Within r²SCAN, BaPt2Au3 (Cmmm) is found to have a volume per atom of 20.9 A^3/atom.
Ca2MgTeO6 (C2/m) was studied in PBEsol, where its enthalpy of formation equals -2.38 eV atom⁻¹.
Within PET-OMat-S (machine-learned potential), Y4ZnAl3 (P4/mmm) is found to have a shear modulus (VRH average) of 33.76 GPa, a Hill-averaged Young's modulus of 85.81 GPa, an elastic constant C11 of 130.4 GPa, an elastic constant C12 of 2.37 GPa, an elastic constant C13 of 54.53 GPa and an elastic constant C33 of 78.21 GPa.
Sb2S (P4/nmm) was studied in HSE06+D3(BJ), where its electronic DOS in a window of about ±0.2 eV centered on the Fermi energy equals 0.332 states/eV per atom.